DFT results

crystal	symmetry	case	method	remark	result
ordered GaP0.6Sb0.4	Imm2	-	DFT-PBEsol	doubtful: the average over energy may be far from the value at the Fermi level itself, and can even change the other way	mean density of states in a window of roughly ±0.4 eV centred on EF 0.027 states/eV per atom
NbPd14Al	P4/mmm	point defect V_Pd[0] (site 2 of 5), 32 atoms per supercell	hybrid DFT (HSE06)	-	mean density of states in a window of roughly ±0.4 eV centred on EF 0.645 states/eV per atom
Mg2Au3Ag4	C2/m	point defect V_Ag[0] (next to 4 Ag, 4 Au and 4 Mg), 36 atoms per supercell	DFT (r2SCAN)	-	mean density of states in a window of roughly ±0.4 eV centred on EF 0.274 states/eV per atom
Mg4Co3IrSn4	I-42m	-	DFT (LDA)	-	mean density of states in a window of roughly ±0.4 eV centred on EF 0.611 states/eV per atom; spin polarisation in the vicinity of the Fermi level 1.71 %; largest single-site spin moment (m_max) 0.214 Bohr magnetons
MoFePt14	P4/mmm	point defect V_Pt[0] (site 4 of 5), 32 atoms per supercell	DFT-PBEsol	-	mean density of states in a window of roughly ±0.4 eV centred on EF 1.051 states/eV per atom; spin polarisation in the vicinity of the Fermi level -0.72 %; net spin magnetization integrated over the cell 8.373 Bohr magnetons; largest single-site spin moment (m_max) 3.262 Bohr magnetons
Pd5CuAs	P4/mmm	-	DFT-PBEsol	-	mean density of states in a window of roughly ±0.4 eV centred on EF 0.653 states/eV per atom
BaCuBi	P-6m2	-	AM05	-	mean density of states in a window of roughly ±0.4 eV centred on EF 0.350 states/eV per atom
V2Pt9Zn	P4/mmm	-	DFT-PBEsol	-	mean density of states in a window of roughly ±0.4 eV centred on EF 0.862 states/eV per atom; spin polarisation in the vicinity of the Fermi level 40.04 %; largest single-site spin moment (m_max) 0.850 Bohr magnetons
Pd3ZnIn2	P4/mmm	Ni substituting for Pd (next to 4 In, 6 Pd and 4 Zn), 1 in 12	DFT (r2SCAN)	-	mean density of states in a window of roughly ±0.4 eV centred on EF 0.366 states/eV per atom
K2CuPbN6O12	Fmmm	neutral O vacancy, 44-atom cell	DFT-PBEsol	-	mean density of states in a window of roughly ±0.4 eV centred on EF 0.170 states/eV per atom; net spin magnetization integrated over the cell 0.017 Bohr magnetons; largest single-site spin moment (m_max) 0.353 Bohr magnetons
Y6BS5	C2/m	neutral S interstitial, 36-atom cell	HSE03	-	mean density of states in a window of roughly ±0.4 eV centred on EF 0.295 states/eV per atom
Y4GaTeSe2	P2/m	point defect V_Te[0], 32 atoms per supercell	DFT (r2SCAN)	-	mean density of states in a window of roughly ±0.4 eV centred on EF 0.385 states/eV per atom
AgCu3Al6	P3m1	-	hybrid DFT (HSE06)	-	mean density of states in a window of roughly ±0.4 eV centred on EF 0.238 states/eV per atom
CaCoGa4	Cmcm	point defect Ge_Ga (4-fold site), Ge doping level: 3.12%	HSE12s	-	mean density of states in a window of roughly ±0.4 eV centred on EF 0.371 states/eV per atom
FeCo4Ga3	P4/mmm	-	DFT-PBEsol	-	mean density of states in a window of roughly ±0.4 eV centred on EF 0.588 states/eV per atom; largest single-site spin moment (m_max) 2.810 Bohr magnetons
MnFe3Au8Zn4	Pm-3m	-	MS2	-	mean density of states in a window of roughly ±0.4 eV centred on EF 0.468 states/eV per atom; spin polarisation in the vicinity of the Fermi level -40.22 %; largest single-site spin moment (m_max) 3.878 Bohr magnetons
BaPd3Ga4	P4/mmm	-	hybrid DFT (HSE06)	-	mean density of states in a window of roughly ±0.4 eV centred on EF 0.359 states/eV per atom
Ca2AgZn3Sn4	C222	point defect Ga_Sn (site 2 of 3), site fraction 1/12	DFT (r2SCAN)	-	mean density of states in a window of roughly ±0.4 eV centred on EF 0.252 states/eV per atom
Ti6Sn2O	P-3m1	point defect V_Ti[0], 27 atoms per supercell	DFT (LDA)	-	mean density of states in a window of roughly ±0.4 eV centred on EF 1.064 states/eV per atom
NiZnAs	F-43m	point defect As_Ni[0], 24 atoms per supercell	DFT-PBEsol	-	mean density of states in a window of roughly ±0.4 eV centred on EF 0.353 states/eV per atom
TaTi2SiC4	P3m1	Ge substituting for C (next to 3 Si and 1 Ta), 1 in 16	hybrid DFT (HSE06)	-	mean density of states in a window of roughly ±0.4 eV centred on EF 0.168 states/eV per atom
EuCuGa2	Cmcm	-	DFT (r2SCAN)	-	mean density of states in a window of roughly ±0.4 eV centred on EF 1.526 states/eV per atom; spin polarisation in the vicinity of the Fermi level 74.95 %; isotropic shear modulus μ (Hill approximation) 31.96 GPa; E_VRH 81.77 GPa; max. Γ phonon freq. (computed cell) 218.9 cm⁻¹; largest single-site spin moment (m_max) 6.856 Bohr magnetons
HfTa2Nb3N6	P-6m2	-	N12	-	mean density of states in a window of roughly ±0.4 eV centred on EF 0.235 states/eV per atom
Ca2Cu2Sn (010)	C2/c	t_film = 11.2 Å	DFT-PBEsol	-	mean density of states in a window of roughly ±0.4 eV centred on EF 0.448 states/eV per atom
RuSn2	I4/mcm	In substituting for Ru, 1 in 8	DFT (r2SCAN)	-	mean density of states in a window of roughly ±0.4 eV centred on EF 0.456 states/eV per atom
ordered ScTe0.5Se0.5	R3m	-	vdW-DF3-opt2	-	mean density of states in a window of roughly ±0.4 eV centred on EF 0.498 states/eV per atom
Nb2Mo2C3	C2/m	point defect Ti_Nb, site fraction 1/8	hybrid DFT (HSE06)	-	mean density of states in a window of roughly ±0.4 eV centred on EF 0.312 states/eV per atom
Fe2Co3Ge	P-3m1	-	r²SCAN+rVV10	doubtful	mean density of states in a window of roughly ±0.4 eV centred on EF 0.354 states/eV per atom; spin polarisation in the vicinity of the Fermi level -16.28 %
Ti5Sn3	P6_3/mcm	point defect Y_Sn, site fraction 1/12	DFT-PBEsol	-	mean density of states in a window of roughly ±0.4 eV centred on EF 0.995 states/eV per atom
Sr2MgAu4In3	C222	point defect Pt_Au (site 1 of 3), site fraction 1/12	HSE12	-	mean density of states in a window of roughly ±0.4 eV centred on EF 0.391 states/eV per atom
Ca8As5Se	I-4	point defect V_Ca[0] (site 1 of 2), 28 atoms per supercell	r²SCAN+SOC	-	mean density of states in a window of roughly ±0.4 eV centred on EF 0.441 states/eV per atom
ordered TaW0.8Mo0.2	P4/mmm	-	SG4	-	mean density of states in a window of roughly ±0.4 eV centred on EF 0.760 states/eV per atom